Calculated properties

PET-OMat-S+D3(BJ) (machine-learned potential) predicts that Al4As3P (P-43m) has an E_f of -0.4 eV/atom. PET-OMAD-S (machine-learned potential) gives BGaP2 (P-4m2) an E_f of -0.2 eV/atom. SevenNet-l3i5 (machine-learned potential) gives CuAl3 (P4/mmm, #123) an E_f of -0.1 eV/atom. DFT-PBEsol predicts that HfTaVC2 (R3m) has an E_f of -0.6 eV/atom. PBE+D3(BJ) gives InAl3P2As2 (P-4m2, #115) an E_f of -0.4 eV/atom. DFT (LDA) predicts that AgCuI2 (I4/mcm, #140) (remark: doubtful: it includes the strain energy of another functional's geometry) has an E_f of 0.1 eV/atom. DFT-r2SCAN predicts that Nb2MoN3 (P-6m2, #187) has an E_f of -1.0 eV/atom. DFT-r2SCAN predicts that YAuSn (P63mc, #186) has an E_f of -0.9 eV/atom. DFT-PBEsol predicts that CdCuSi (P63/mmc, #194) has an E_f of 0.2 eV/atom. PET-MAD-S 1.6 (machine-learned potential) predicts that TaWGe4 (P4/mmm, #123) has an E_f of 0.0 eV/atom. DFT-PBEsol gives PtAuCu6 (Fm-3m, #225) an E_f of -0.1 eV/atom. MACE-MPA-0 (machine-learned potential) predicts that HfNbN (P3m1, #156) has an E_f of -1.1 eV/atom. DFT-PBE predicts that AgCuIn (F-43m) has an E_f of 0.1 eV/atom. rev-vdW-DF2 gives CsCl-type RhMg an E_f of -0.4 eV/atom. DFT-PBEsol gives RuAu (P-6m2, #187) an E_f of 0.5 eV/atom. DFT (LDA) gives Ga3PSb2 (Imm2, #44) an E_f of -0.2 eV/atom. DFT-PBEsol gives ScAlAs2 (P3m1, #156) an E_f of -0.6 eV/atom. WC predicts that TaWN (P3m1, #156) has an E_f of -0.6 eV/atom. vdW-DF-C09 predicts that ReC2 (P63/mmc, #194) (remark: doubtful: it includes the strain energy of another functional's geometry) has an E_f of 1.3 eV/atom. DFT (LDA) predicts that LaN2 (Fm-3m, #225) has an E_f of 0.2 eV/atom. PBE+D3(BJ) predicts that GeSSe (P3m1, #156) has an E_f of -0.2 eV/atom. PET-OMAD-S (machine-learned potential) gives Ga2AlP3 (I-4m2, #119) an E_f of -0.5 eV/atom. DFT-PBE gives Al3P2As (P3m1) an E_f of -0.6 eV/atom. DFT-r2SCAN predicts that InB2N2P (P3m1) has an E_f of -0.2 eV/atom.